{"compound": "thallium(I) orthovanadate", "space_group": "#44", "system": "+0.75% [100] uniaxial strain", "method": "DFT (r2SCAN)", "mean atomic volume [Å³ per atom]": 19.7}
{"compound": "CuAgB2S4", "space_group": "I-4", "method": "r²SCAN+D4", "mean atomic volume [Å³ per atom]": 15.0}
{"compound": "ScSi2NbO8", "space_group": "#82", "method": "PET-OMat-S+D3(BJ) (machine-learned potential)", "mean atomic volume [Å³ per atom]": 9.5}
{"compound": "Sc4Zn3CdSn4", "space_group": "Imm2", "method": "DFT-LDA", "mean atomic volume [Å³ per atom]": 19.2}
{"compound": "intermetallic TaPt8", "space_group": "#139", "system": "+0.8% [100] uniaxial strain", "method": "vdW-DF2", "mean atomic volume [Å³ per atom]": 17.4}
{"compound": "intermetallic Nb5Cu", "space_group": "#123", "method": "DFT (PBEsol)", "mean atomic volume [Å³ per atom]": 16.5}
{"compound": "aluminum orthoniobate", "space_group": "#216", "method": "PBE0-1/3", "mean atomic volume [Å³ per atom]": 23.2}
{"compound": "ZrTi2Pd3Zn6", "space_group": "Imm2", "method": "DFT (PBEsol)", "mean atomic volume [Å³ per atom]": 14.7}